At the r2SCAN+rVV10 level, the reaction Hf(hfac)3* + Cl* → Hf vacancy + HfCl(hfac)3(g) at a top Hf atom (originally bonded to 4 O and 3 Cl) on Cl-terminated (-111) surface of monoclinic HfO2 with 9.2 Cl atoms per nm² (1.31 nm² supercell) (remark: not checked against measurements; a state may be metastable; crowded by its periodic images; includes the strain of a crowded layer; may include a rearrangement of the surface) shows a desorption energy of the etch product of 1.96 eV.
According to harmonic transition-state theory on r2SCAN+rVV10//rev-vdW-DF2, the reaction MoHCp(CO)* → MoCp(CO)* + H* on Mo(110) (remark: the same calculation in rev-vdW-DF2 missed its lab check on barriers) has a log10 of the forward rate constant in s⁻¹ (200 °C) of 9.1, a log10 of the forward rate constant in s⁻¹ (300 °C) of 9.8 and a log10 of the forward rate constant in s⁻¹ (400 °C) of 10.4.
At the HISS level, an interstitial O2 molecule in amorphous In-Ga-Zn oxide (In:Ga:Zn = 1:1:4) (averaged over void-adjacent sites) (remark: a learned potential made the glass; not checked against measurements, and a related check on crystals missed) shows a transition level below conduction band (0/-2) of 1.06 eV, a transition level below conduction band (0/-1) of 1.31 eV and a transition level below conduction band (-1/-2) of 0.80 eV.
According to transition-state theory on rev-vdW-DF2//r2SCAN+rVV10, bis(ethylcyclopentadienyl)ruthenium adsorbed on a full inhibitor layer of acetic acid (bound by AcOH → C2H3O2* + ½ H2; 7.6 per nm²) on bare Ru(0001) surface (lateral cell area 1.57 nm², under 10 Pa of gas) (remark: not checked against measurements; with estimated vibrations) has a log10 of the equilibrium fractional coverage by the intact molecule, ignoring reactions (250 °C) of -11.1.
At the RPBE on rescaled r2SCAN geometries level, a freestanding 0.4 nm (100) film of aluminum (#225) (2-atomic-layer-thick film) shows a density of states at the Fermi level of 0.516 states/(eV atom).
At the r2SCAN with semicore states level, an In atom (bonded to 6 O at 2.12 to 2.30 Å) in amorphous InGaZnO4 (defect-free, quenched sample 2) (remark: such values missed their lab check, which had only other elements; a learned potential made the glass) shows a quadrupole coupling C_Q of ¹¹⁵In of 123 MHz.
According to HISS, a complex of a Ge substitutional on Si and a N vacancy defect in β-silicon nitride (#176) (N sublattice position coordinated by 3 Si atoms, mean separation 1.74 Å, total spin magnetization 0 μB (charge state +1), 1 μB (charge state 0), metastable state of the 0 defect) (remark: such values missed their lab check) has a vertical emission energy if radiative (electron capture at charge +1) of 1.69 eV, a vertical photoionization energy (electron release from charge 0) of 3.49 eV, a vertical emission energy if radiative (hole capture at charge 0) of 3.13 eV and a vertical photoionization energy (hole release from charge +1) of 4.93 eV.
According to HSE06 (partly with r2SCAN force constants) + T-matrix and Boltzmann transport, a Hf substitutional in carbon (#227) (with 1 × 10²⁰ cm⁻³ of charge-neutral defects) (remark: the same calculation in r2SCAN missed its lab check; from a small supercell, whose images affect the defect strongly) has a lattice thermal conductivity at 300 K (free paths limited by boundaries to 20 nm) of 60.0 W/(m K), a lattice thermal conductivity at 300 K (free paths limited by boundaries to 100 nm) of 150 W/(m K) and a lattice thermal conductivity at 300 K (free paths limited by boundaries to 1000 nm) of 252 W/(m K).
According to transition-state theory on HSE06-D3(BJ)//r2SCAN+rVV10, the reaction O-[C4H12NSi]* + CoCp2 → O-Co(C5H5)* + [C4H12NSi]C5H5 (CoCp2 = bis(cyclopentadienyl)cobalt) at a full inhibitor layer of bis(dimethylamino)dimethylsilane (bound by SiMe2(NMe2)2 + H* → SiC4H12N* + C2H7N; 2.1 per nm²), less one molecule per cell, on amorphous SiO2 with 4.1 OH per nm² (1.45 nm² cell, gas at 10 Pa) (remark: not checked against measurements; from a constrained structure, not a true saddle; one patch of a glass that a learned potential made; the final products' energy is unknown; the reference layer relaxed to a lower form; the slab has a lower form; with estimated vibrations) has a log10 of the net rate per site in s⁻¹, ignoring competing reactions (150 °C) of -35.1, a log10 of the net rate per site in s⁻¹, ignoring competing reactions (250 °C) of -28.6 and a log10 of the net rate per site in s⁻¹, ignoring competing reactions (350 °C) of -24.1.
At the r²SCAN level, Zn at the fcc Cu Σ5 (310)[001] symmetric tilt GB (solute coverage of one atom per 0.81 nm²) (remark: not checked against measurements) shows a free-surface segregation energy from a substitutional site in bulk Cu (negative if bound) (solute left where the cleavage finds it) of -0.25 eV.
According to r²SCAN, a vacancy of In in bixbyite In2O3 (Ia-3) (in its lowest form at each charge) (remark: its two charges lie on unlike sites or axes; not checked against measurements) has a transition level above valence band (0/-3) of 1.30 eV, a pressure coefficient of the transition level's height above the valence band (0/-3) of 13 meV/GPa and a pressure coefficient of the transition level's depth below the conduction band (0/-3) of 20 meV/GPa.
According to HSE06, a complex of a C substitutional on O and a C substitutional on O in m-zirconium oxide (minimum-energy configuration at every charge state) (remark: not checked against measurements) has a change in formation energy at a hydrostatic volume change of -1.5% (charge 0) of 154 meV, a change in formation energy at a hydrostatic volume change of +1.5% (charge 0) of -170 meV, a change in formation energy at -2% biaxial strain in the (001) plane (charge 0) of 36 meV, a change in formation energy at +2% biaxial strain in the (001) plane (charge 0) of -133 meV, a change in formation energy at -1% strain under uniaxial stress along [100] (charge 0) of -17 meV and a change in formation energy at +1% strain under uniaxial stress along [100] (charge 0) of 14 meV.